With DFT-r2SCAN, we obtain for orthorhombic ThMn2SiC (Cmcm) a mass density of 8.08 g/cm³, an E_hull (compound itself excluded from the hull) of -83 meV per atom, an E_coh per atom of 5.45 eV/atom and a DOS at E_F of 0.12 per eV per atom.

With DFT-r2SCAN, we obtain for orthorhombic BaLu2ZnO5 (Immm) a mass density of 8.72 g/cm³, an E_hull (compound itself excluded from the hull) of 45 meV per atom and an E_coh per atom of 6.04 eV/atom.

Calculations on P2H4Cl2 (C2/m) with r²SCAN+D4 yield a mass density of 1.76 g/cm³ and an E_hull (compound itself excluded from the hull) of 56 meV per atom.

With DFT-r2SCAN, we obtain for ScFeAs (Pnma) a mass density of 6.11 g/cm³, an E_hull (compound itself excluded from the hull) of 178 meV per atom, an E_coh per atom of 4.74 eV/atom and a DOS at E_F of 0.23 per eV per atom.

Calculations on MgHf2O5 (Cmcm) with DFT-PBE yield a mass density of 7.05 g/cm³, an E_hull (compound itself excluded from the hull) of 11 meV per atom and an E_coh per atom of 7.00 eV/atom.

With DFT-r2SCAN, we obtain for monoclinic MgReO4 (P2/c) a mass density of 6.98 g/cm³, an E_hull (compound itself excluded from the hull) of 42 meV per atom, an E_coh per atom of 5.58 eV/atom and a DOS at E_F of 0.34 per eV per atom.

Calculations on LiCrSi2O6 pyroxene (C2/c) with r²SCAN+U yield a mass density of 3.43 g/cm³ and an E_hull (compound itself excluded from the hull) of -8 meV per atom.

With DFT-PBE, we obtain for monoclinic Zr2GeSi (P21/m) a mass density of 6.40 g/cm³, an E_hull (compound itself excluded from the hull) of 0 meV per atom, an E_coh per atom of 6.05 eV/atom and a DOS at E_F of 0.22 per eV per atom.

With DFT-r2SCAN, we obtain for tetragonal CsCaAs (P4/nmm) a mass density of 3.70 g/cm³, an E_hull (compound itself excluded from the hull) of -125 meV per atom and an E_coh per atom of 2.94 eV/atom.

With DFT-r2SCAN, we obtain for orthorhombic SiNBr (Pca21) a mass density of 3.48 g/cm³, an E_hull (compound itself excluded from the hull) of 7 meV per atom and an E_coh per atom of 4.72 eV/atom.

Calculations on rhombohedral YTa2Nb2N5 (R-3m) with DFT-PBE yield a mass density of 10.33 g/cm³, an E_hull (compound itself excluded from the hull) of 51 meV per atom, an E_coh per atom of 7.30 eV/atom and a DOS at E_F of 0.09 per eV per atom.

In the lab, BaAg2GeS4 (I-42m) shows a density of 4.93 g/cm³ (tetragonal, calculated from X-ray cell). Calculations on tetragonal BaAg2GeS4 (I-42m) with r²SCAN+rVV10 yield a mass density of 4.95 g/cm³, an E_hull (compound itself excluded from the hull) of -31 meV per atom and an E_coh per atom of 4.05 eV/atom.